Calculated properties

With RPBE//rev-vdW-DF2, we obtain for the reaction Co(CO)3(NO)(g) → Co(s) + CO2(g) + 2 CO(g) + 1/2 N2(g) (remark: this method missed its lab check, putting depositions too far uphill) an electronic reaction energy of -0.47 eV, a reaction free energy with each gas at 1 bar (200 °C) of -2.12 eV, a reaction free energy with each gas at 1 bar (300 °C) of -2.44 eV and a reaction free energy with each gas at 1 bar (400 °C) of -2.75 eV.
Calculations on gaseous Sc(SH)2 (name: bis(sulfanyl)scandium) with ωB97M-V without VV10//ωB97X-D3(BJ) yield a dipole moment of 2.99 D.
Calculations on an O atom (bonded to 1 In, 1 Ga and 2 Zn; 3.80 Å from the defect) at interstitial H (charge +1; as a hydroxyl; nearest metals Ga at 2.4 Å, Zn at 2.5 Å, In at 2.5 Å, Zn at 2.7 Å and In at 2.7 Å) in amorphous In-Ga-Zn oxide (In:Ga:Zn = 4:2:3) with r²SCAN (remark: such values missed their lab check; a learned potential made the glass) yield a quadrupole coupling C_Q of ¹⁷O of 2.53 MHz and a field-gradient asymmetry η of 0.80.
Calculations on the surface reaction CH2NH2_ads → CH2NH_ads + H_ads on tetragonal MoSi2(110) terminated by both Mo and Si atoms with rev-vdW-DF2 (remark: this method missed its lab check) yield an activation barrier from the adsorbed reactant of 1.06 eV.
Calculations on an isolated neutral O–Cl atom pair (different orbitals for different spins, lowest state found) with scalar-relativistic r2SCAN yield a net number of unpaired spins (0.35 Å apart) of 1, a net number of unpaired spins (0.4 Å apart) of 1, a net number of unpaired spins (0.45 Å apart) of 1, a net number of unpaired spins (0.5 Å apart) of 1, a net number of unpaired spins (0.6 Å apart) of 1 and a net number of unpaired spins (0.7 Å apart) of 1.
Calculations on the gas-phase ion-pair formation e⁻ + GaMe(Me-amd) → Ga(Me-amd)⁺ + CH3⁻ + e⁻ (Me-amd: N,N'-dimethylacetamidinato) with r2SCAN-D4//ωB97X-D3(BJ) (remark: not checked against measurements) yield a thermochemical threshold energy at 0 K of 8.58 eV.
With r²SCAN, we obtain for an In atom (neighbours O at 2.03, 2.12 and 2.16 Å; H at 1.71 Å; nearest metal Zn at 3.03 Å; 1.71 Å from the defect) at an O vacancy holding two H (charge +2; as one H on metal and a hydroxyl; the missing O was bonded to 2 In and 1 Zn; nearest metals In at 2.0 Å, Zn at 2.5 Å, Zn at 2.8 Å, Zn at 3.7 Å and Ga at 4.0 Å) in reduced-density amorphous InGaZnO4 (ρ = 4.75 g cm⁻³) (remark: not checked against measurements; a learned potential made the glass; includes a lasting rearrangement of the glass; without the cell's charged background, about 0.2 eV higher per unit of positive charge; with the core hole its sign may differ) an initial-state In 1s binding-energy shift (relative to its element's mean in the defect-free film) of 0.26 eV and an initial-state In 1s binding-energy shift (relative to the same atom without the defect) of -0.07 eV.
Calculations on the reaction Mo(N(CH3)2)4(NH3)* → Mo(HN(CH3)2)(N(CH3)2)3(NH2)* on Mo/N-terminated β-Mo2N(001) with optB88-vdW//rev-vdW-DF2 (remark: the same calculation in rev-vdW-DF2 missed its lab check; only an estimate, as no saddle converged) yield an activation barrier from the adsorbed reactant of 0.28 eV.
With r²SCAN, we obtain for Al replacing Y in cubic yttrium(III) oxide (Ia-3) (at the 8a Wyckoff position with 6 O nearest neighbours, average distance 2.28 Å) (remark: this charge state isn't settled; may be far off, from a poor partition) a Bader charge of the Al atom (defect charge -1) of 2.58 e.
With r2SCAN+rVV10, we obtain for Pca2₁ HfO2 with Sc on 9.38% and P on 9.38% of the cation sites (relaxed lattice parameters and positions (zero stress), one Hf26Sc3P3O64 SQS, no configurational averaging) an effective coordination number of O of 2.8 and a mean bond length of O of 2.006 Å.
Calculations on B bound to the Si vacancy in TiSi (titanium monosilicide) (Pnma) (B coordinated by 2 Si and 7 Ti) with r²SCAN (remark: rough, from a coarse k-mesh) yield a relaxation volume of -8.2 Å³.
Calculations on a regular Ga-O bond near the interface of amorphous Al2O3 on amorphous InGa3Zn2O8 (0.9 Å into the amorphous InGa3Zn2O8 from interface 2, total charge 0, reaction: Ga-O + H2O → Ga-OH + H-O) with HISS (remark: one path at one site in one model; not checked against measurements) yield a reverse barrier of 0.89 eV.